{"formula": "monoclinic Ni₃Fe₂", "sg": "C2/m, no. 12", "case": "(100) slab, 10.7-Å-thick slab", "xc": "GGA-PBEsol", "work function [eV]": 4.41}
{"formula": "rhombohedral Al₂AgNi", "sg": "R3m, no. 160", "case": "(112̄0) slab, 5.7-Å-thick slab", "xc": "r²SCAN", "work function [eV]": 4.39}
{"formula": "monoclinic SnZrSe₄", "sg": "C2/m, no. 12", "case": "ultrathin sheet, N = 2 layers", "xc": "PBE+D3(BJ)", "work function [eV]": 5.86}
{"formula": "orthorhombic Pd₂CoTi₃Ge₃", "sg": "Amm2, no. 38", "case": "(010) slab, 22.9-Å-thick slab", "xc": "WC", "work function [eV]": 3.71}
{"formula": "titanium disulphide", "case": "aluminum dopant on a titanium site in a sheet, 14.3% Al doping", "xc": "GGA-PBEsol", "work function [eV]": 6.30}
{"formula": "tetragonal SnCuAg", "sg": "I4/mmm, no. 139", "case": "(001) slab, 12.8-Å-thick slab", "xc": "LDA", "work function [eV]": 4.66}
{"formula": "gallium(III) antimonide", "case": "film with its surfaces parallel to the (110) planes, approx. thickness 9 Å, N instead of the outermost Sb", "xc": "GGA-PBE", "work function [eV]": 4.79}
{"formula": "manganese thiophosphate", "case": "neutral vacant manganese site in a sheet, supercell of 30 atoms", "xc": "GGA-PBEsol", "remark": "not the ground state", "work function [eV]": 5.45}
{"formula": "tetragonal GaZr₂", "sg": "I4/mcm, no. 140", "case": "(100) slab, 6.6-Å-thick slab", "xc": "r²SCAN", "work function [eV]": 3.17}
{"formula": "tetragonal VTa₂", "sg": "I4/mmm, no. 139", "case": "(110) slab, 6.7-Å-thick slab", "xc": "GGA-PBEsol", "work function [eV]": 4.81}
{"formula": "rock salt titanium(III) nitride", "sg": "Fm3̄m, no. 225", "case": "(001) slab, 10.6-Å-thick slab", "xc": "GGA-PBEsol", "work function [eV]": 3.01, "measured": "TiN (Fm-3m): work function = 4.7 eV"}
{"formula": "TaIrSi", "sg": "Pnma", "case": "(010) surface, 7.6 Å film", "xc": "r²SCAN", "work function [eV]": 4.92}
{"formula": "hexagonal Al₃Ir", "sg": "P6₃/mmc, no. 194", "case": "(112̄0) slab, 6.4-Å-thick slab", "xc": "LDA", "work function [eV]": 4.53}
{"formula": "CrMnAs2", "case": "(010) film, about 12 Å thick (on the ordered crystal's own axes), with Fe for the outermost Cr", "xc": "GGA-PBEsol", "work function [eV]": 3.95}
{"formula": "In₃Ni₂", "case": "film with its surfaces parallel to the (0001) planes, approx. thickness 11 Å, Al instead of the outermost In", "xc": "rVV10", "work function [eV]": 4.46}
{"formula": "trigonal GaTlSeTe", "sg": "P3̄m1, no. 164", "case": "ultrathin sheet, 1 monolayer", "xc": "PBE+D3", "remark": "doubtful", "work function [eV]": 4.68}
{"formula": "monoclinic niobium diarsenide", "sg": "C2/m, no. 12", "case": "(100) slab, 16.3-Å-thick slab", "xc": "GGA-PBEsol", "work function [eV]": 4.69}
{"formula": "FeB-type HfSi", "sg": "Pnma", "case": "(100) surface, 3.4 Å film", "xc": "GGA-PBE", "work function [eV]": 3.12}
{"formula": "tetragonal niobium monoarsenide", "sg": "I4₁md, no. 109", "case": "(110) slab, 6.1-Å-thick slab", "xc": "LDA", "work function [eV]": 4.12}
{"formula": "trigonal ZnMg₂O₃", "sg": "P3̄m1, no. 164", "case": "(101̄0) slab, 10.3-Å-thick slab", "xc": "GGA-PBEsol", "work function [eV]": 4.00}
{"formula": "CoNiF4", "sg": "Cmmm", "case": "(010) surface, 10.0 Å film", "xc": "GGA-PBE", "work function [eV]": 6.08}
{"formula": "CaF2-type cobalt disilicide", "case": "(111) slab, 9.2-Å-thick slab", "xc": "GGA-PBEsol", "work function [eV]": 5.22, "measured": "CoSi2 (Fm-3m): work function = 4.62 eV (polycrystal)"}
{"formula": "NiTi2", "case": "(111) film, about 10 Å thick, with Mo for the outermost Ti", "xc": "GGA-PBE", "work function [eV]": 4.46}
{"formula": "orthorhombic nickel monosilicide", "sg": "Pnma, no. 62", "case": "(001) slab, 10.9-Å-thick slab", "xc": "LDA", "work function [eV]": 4.63, "measured": "NiSi (Pnma): work function = 4.82 eV"}